First-principles data

Q: What does WC give for Li3In [Fm-3m]?
A: The density of states within about 0.2 eV of the Fermi level is 0.402 states/eV per atom and the mean Fermi velocity is 8.420 10⁵ m/s.

Q: What does r2SCAN give for the Ru-Ni compound Ru7Ni3 [Amm2] (biaxial ε∥ = -1.6%, (100) plane)?
A: The density of states within about 0.2 eV of the Fermi level is 1.002 states/eV per atom, the energy relative to the unstrained cell is 13.25 meV/atom and the mean in-plane stress, positive in tension is -10.67 GPa.

Q: What does SCAN give for FeSi [P213] (on the lattice of RuSi)?
A: The density of states within about 0.2 eV of the Fermi level is 0.770 states/eV per atom, the spin polarisation near the Fermi level is -45.23 % and the largest spin moment on one atom is 2.008 μB.

Task: estimate the PBE result for InNaO (indium sodium oxide) [P4/mmm] (under biaxial strain of +1% in the (001) plane, other dimensions fixed).
Answer: density of states within about 0.2 eV of the Fermi level 0.221 states/eV per atom, energy relative to the unstrained cell 0.875 meV/atom and mean in-plane stress, positive in tension 0.823 GPa

Q: What does r2SCAN give for Ca [Im-3m]?
A: The density of states within about 0.2 eV of the Fermi level is 1.460 states/eV per atom, the mean Fermi velocity is 4.129 10⁵ m/s and the energy relative to the I4/mmm structure is -0.03 meV/atom.

Task: estimate the r2SCAN result for ZrGeN2 [P4/mmm].
Answer: density of states within about 0.2 eV of the Fermi level 0.367 states/eV per atom and mean Fermi velocity 7.005 10⁵ m/s

Q: What does PBE give for the Sm-Fe-Pb compound SmFe2Pb2 [I4/mmm]?
A: The density of states within about 0.2 eV of the Fermi level is 2.542 states/eV per atom, the spin polarisation near the Fermi level is 76.82 % and the largest spin moment on one atom is 5.635 μB.

Q: What does r2SCAN give for TiNb2N3 (titanium niobium nitride) [I4/mmm] (using the HfNb2N3 cell parameters)?
A: The density of states within about 0.2 eV of the Fermi level is 0.527 states/eV per atom.

Task: estimate the PBE result for Zr5C2N3 [R-3m] (applied [11-20]–[1-100] shear of +1.5%).
Answer: density of states within about 0.2 eV of the Fermi level 0.233 states/eV per atom

Task: estimate the LDA result for CaRhO3 [Cmcm].
Answer: density of states within about 0.2 eV of the Fermi level 0.707 states/eV per atom, spin polarisation near the Fermi level -10.20 % and largest spin moment on one atom 0.332 μB

Task: estimate the PBE result for the Al-Cu compound AlCu [P4/mmm].
Answer: density of states within about 0.2 eV of the Fermi level 0.322 states/eV per atom and mean Fermi velocity 9.721 10⁵ m/s

Task: estimate the PBEsol result for Pd2NiPtGe4 [Pm].
Answer: density of states within about 0.2 eV of the Fermi level 0.315 states/eV per atom

Task: estimate the LDA result for RuPdNiSi6 (ruthenium palladium nickel silicide) [P3m1].
Answer: density of states within about 0.2 eV of the Fermi level 0.251 states/eV per atom

Task: estimate the PBE result for Y2TlP3 [P-6m2].
Answer: density of states within about 0.2 eV of the Fermi level 0.267 states/eV per atom

Task: estimate the RPBE result for rhombohedral Sb [R-3m] (remark: doubtful).
Answer: density of states within about 0.2 eV of the Fermi level 0.068 states/eV per atom

Q: What does rev-vdW-DF2 give for VFeN2Cl2 [P-6m2] (under uniaxial strain of +1% in the [1-100] direction)?
A: The density of states within about 0.2 eV of the Fermi level is 0.449 states/eV per atom, the spin polarisation near the Fermi level is 18.21 %, the largest spin moment on one atom is 3.404 μB, the energy relative to the unstrained cell is 0.688 meV/atom and the uniaxial stress, positive in tension is 1.509 GPa.

Task: estimate the r2SCAN result for 1T-platinum ditelluride.
Answer: density of states within about 0.2 eV of the Fermi level 0.387 states/eV per atom

Task: estimate the revTPSS result for PtPdSi2 (platinum palladium silicide) [Pmc21].
Answer: density of states within about 0.2 eV of the Fermi level 0.245 states/eV per atom

Q: What does PBEsol give for Ni3Cd3Te4 (nickel cadmium telluride) [Pm] (biaxial ε∥ = -2.4%, (010) plane)?
A: The density of states within about 0.2 eV of the Fermi level is 0.487 states/eV per atom, the energy relative to the unstrained cell is 6.674 meV/atom and the mean in-plane stress, positive in tension is -2.089 GPa.

Task: estimate the PBE result for BaSrRu2O6 (barium strontium ruthenium oxide) [Imm2] (biaxial ε∥ = +0.5%, (001) plane).
Answer: density of states within about 0.2 eV of the Fermi level 0.383 states/eV per atom, spin polarisation near the Fermi level -43.12 %, largest spin moment on one atom 1.334 μB, energy relative to the unstrained cell 0.443 meV/atom and mean in-plane stress, positive in tension 1.352 GPa

Q: What does PBE give for NbC [P63/mmc] (at 10 GPa)?
A: The density of states within about 0.2 eV of the Fermi level is 0.444 states/eV per atom, the mean Fermi velocity is 5.935 10⁵ m/s and the enthalpy relative to the zinc blende structure is -482.7 meV/atom.

Task: estimate the vdW-DF-cx result for In3BiPAs3 [Amm2].
Answer: density of states within about 0.2 eV of the Fermi level 0.220 states/eV per atom

Task: estimate the PBE result for rock-salt TiC [Fm-3m] (+0.75% biaxial strain in the (001) plane).
Answer: density of states within about 0.2 eV of the Fermi level 0.151 states/eV per atom, mean Fermi velocity 5.671 10⁵ m/s, energy relative to the unstrained cell 1.986 meV/atom and mean in-plane stress, positive in tension 4.116 GPa

Q: What does PBEsol give for Fe3NiB2 [Fmm2] (+2.25% shear strain between [001] and [100])?
A: The density of states within about 0.2 eV of the Fermi level is 0.731 states/eV per atom, the spin polarisation near the Fermi level is -16.81 %, the largest spin moment on one atom is 2.005 μB, the energy relative to the unstrained cell is 1.830 meV/atom and the shear stress is 2.964 GPa.

Q: What does r2SCAN give for LaAlSc2O6 (lanthanum aluminum scandium oxide) [P4/mmm] (remark: doubtful)?
A: The density of states within about 0.2 eV of the Fermi level is 0.152 states/eV per atom.

Task: estimate the PBEsol result for KLaAl2Ge2 (potassium lanthanum aluminum germanide) [Pmm2].
Answer: density of states within about 0.2 eV of the Fermi level 0.410 states/eV per atom

Q: What does PBE give for MgGePBi [R3m] (+1.6% uniaxial strain along [1-100], other dimensions held) (remark: doubtful)?
A: The density of states within about 0.2 eV of the Fermi level is 0.248 states/eV per atom.

Task: estimate the PBEsol result for the Fe-Co-Pt compound Fe4CoPt5 [P4/mmm] (under uniaxial strain of -2.25% in the [100] direction).
Answer: density of states within about 0.2 eV of the Fermi level 0.720 states/eV per atom, spin polarisation near the Fermi level -39.94 %, largest spin moment on one atom 2.852 μB and uniaxial stress, positive in tension -9.982 GPa

Q: What does LAK give for ZrCd2 [Fd-3m] (on the lattice of ZrZn2)?
A: The density of states within about 0.2 eV of the Fermi level is 1.131 states/eV per atom.

Q: What does PW91 give for tantalum mononitride [P-6m2] (using the WN cell parameters)?
A: The density of states within about 0.2 eV of the Fermi level is 0.032 states/eV per atom.

Q: What does LDA give for CdMnTe2 (cadmium manganese telluride) [P-3m1] (under uniaxial strain of -2% in the [0001] direction) (remark: doubtful)?
A: The density of states within about 0.2 eV of the Fermi level is 0.730 states/eV per atom.

Task: estimate the PBE result for the Ag-Zn compound AgZn [P4/mmm] (applied [110]–[001] shear of +3%).
Answer: density of states within about 0.2 eV of the Fermi level 0.253 states/eV per atom, mean Fermi velocity 14.10 10⁵ m/s, energy relative to the unstrained cell 2.431 meV/atom and shear stress 1.567 GPa